Simulation summary

With r2SCAN+rVV10 with HSE06 band edges, we obtain for the potassium interstitial in ordered Mg0.75Cd0.25Te (P-43m, cubic) (ordered phase of the alloy) (remark: the carriers may be the host's own; a lower state may be missing; a further charge may be stable) an only stable charge of 1 e.